Calculated properties

## ZnSrOTe(11-20) surface (P6<sub>3</sub>mc, No. 186), 4.2 Å thick film
DFT-HSE06 results
theoretical lowest direct bandgap: 3.590 eV

## MgCa<sub>3</sub>O<sub>8</sub> (R-3, No. 148)
SevenNet-l3i5 (machine-learned potential) results
formation energy: -1.86 eV atom⁻¹

## VMo11 (Immm), (001) surface, 6.6 Å film
HSEsol results
remark: doubtful: it includes the strain energy of another functional's geometry
surface energy σ: 3.55 J m⁻²

## Hf<sub>4</sub>MgN<sub>5</sub>, slab model of the (001) surface, approx. thickness: 9 Å, orientation: {100} (parent cubic basis)
DFT-r2SCAN results
N(E) within ~0.2 eV of E<sub>F</sub>: 0.167 states/eV per atom

## MoWSi<sub>2</sub> (P4mm, No. 99)
DFT-PBEsol results
remark: without LO-TO splitting
top zone-centre optical mode: 382 1/cm

## Sr<sub>3</sub>SeTe<sub>2</sub> (Immm, No. 71)
SevenNet-l3i5 (machine-learned potential) results
remark: without LO-TO splitting
top zone-centre optical mode: 118 1/cm

## Ni<sub>6</sub>Pt<sub>3</sub>Pd (Pm, No. 6)
DFT-r2SCAN results
N(E) within ~0.4 eV of E<sub>F</sub>: 0.879 states/eV per atom
spin polarisation of the electronic states near the Fermi level: -57.49 %
largest on-site spin moment: 0.994 Bohr magnetons
enthalpy of mixing ΔH<sub>mix</sub> from the Pm end members Pt<sub>2</sub>Ni<sub>3</sub> and Pd<sub>2</sub>Ni<sub>3</sub>: -15.27 meV per atom

## PtIrW<sub>2</sub>(110) surface (P4/mmm, No. 123), 7.7 Å thick film
DFT-PBEsol results
N(E) within ~0.2 eV of E<sub>F</sub>: 0.807 states/eV per atom